Calculations on solute Cd atoms in NbSi₂ (P6₂22) (rich limits set by the pure elements or spontaneous vacancies, ignoring other compounds) with RPBE on r2SCAN geometries (remark: the same calculation in r2SCAN missed its lab check) yield an equilibrium activation energy of diffusion by Si vacancies, from its most stable site (Nb-rich) of 2.17 eV and an equilibrium activation energy of diffusion by Si vacancies, from its most stable site (Si-rich) of 2.96 eV.